| crystal | space group | method | formation energy [eV per atom] |
|---|---|---|---|
| SrLaAuTe3 | Cmcm | r2SCAN+rVV10 | -1.5 |
| RbPbScF₆ | Imma | r2SCAN | -3.4 |
| Rb₂CuCo₃F₁₂ | P1̄ | r2SCAN+U | -2.4 |
| Ba₆PdIn | C2/m | r2SCAN+rVV10 | -0.2 |
| C₁₁H₁₀ClN₃O | P1̄ | r2SCAN+rVV10 | -0.1 |
| ScNi₄Si | Cmmm | r2SCAN | -0.6 |
| Rb₂Li₂PaSe₄ | C2/m | r2SCAN+rVV10 | -1.6 |
| GaSbO₄ | P2₁/c | r2SCAN | -1.8 |